Simulation summary

Formula, Theory, Remark, Result
SrS (100)/CaMg2N2 (0001), r²SCAN+rVV10 with HSE06 band edges, -, valence-band edge of SrS above that of CaMg2N2 -1.51 eV; conduction-band edge of SrS above that of CaMg2N2 -1.40 eV
film of Al (100) on SrNb4O6 (001), r²SCAN+rVV10, -, separation work 1.11 J/m²; smallest cross-interface atomic separation 1.96 Å; contact potential difference Φ(Al) − Φ(SrNb4O6) 1.31 eV
"film of MoP (10-10) on Cu2CdSiS4 (010), coincidence cell 3", r²SCAN+rVV10, this method failed a lab check: work of separation, separation work 0.638 J/m²
"Fm-3m Pt(111) on Im-3m Nb(111), fit 3", r²SCAN+rVV10, -, separation work 5.32 J/m²; smallest cross-interface atomic separation 2.53 Å; contact potential difference Φ(Pt) − Φ(Nb) 1.86 eV
"film of Sn (110) on V3B4 (110), coincidence cell 4", r²SCAN+rVV10, -, separation work 2.37 J/m²; smallest cross-interface atomic separation 2.37 Å; contact potential difference Φ(Sn) − Φ(V3B4) -0.321 eV
film of MgAl2C2 (0001) on ZnCr2O4 (111), r²SCAN+rVV10, -, separation work 1.05 J/m²; smallest cross-interface atomic separation 1.80 Å; interfacial dipole -1.18 eV
film of CuAl2 (110) on HfIr3 (111), r²SCAN+rVV10, -, separation work 4.59 J/m²; smallest cross-interface atomic separation 2.46 Å; contact potential difference Φ(CuAl2) − Φ(HfIr3) -0.423 eV
SrZn2As2 (0001)/Sr3GaN3 (0001), r²SCAN+rVV10 with HSE06 band edges, -, valence-band edge of SrZn2As2 above that of Sr3GaN3 1.49 eV; conduction-band edge of SrZn2As2 above that of Sr3GaN3 1.16 eV
amorphous Tm0.9Ti0.1O1.55/GaN gate stack, r²SCAN with hybrid band edges, a learned potential made the glass; this method failed a lab check: barrier for electrons; 4f levels left out, conduction-band edge of Tm0.9Ti0.1O1.55 above that of GaN 1.36 eV
film of Ta2O5 (110) on SrTiO3 (100), r²SCAN+rVV10, -, separation work 1.75 J/m²; smallest cross-interface atomic separation 1.78 Å; interfacial dipole 0.102 eV
AlSb (001) contacted by Zr, r²SCAN with HSE06 band edges, this method failed a lab check: a barrier's change between two contacts on one III–V crystal; this method failed a lab check: a barrier's change between two nitrides or other such compounds on Si or Ge, E_c − E_F at the interface 0.810 eV; E_F − E_v at the interface 0.761 eV
vertical WSeS/PdSe2 heterostructure of monolayers, r²SCAN+rVV10 with HSE06 band edges, -, conduction-band edge of WSeS above that of PdSe2 -0.278 eV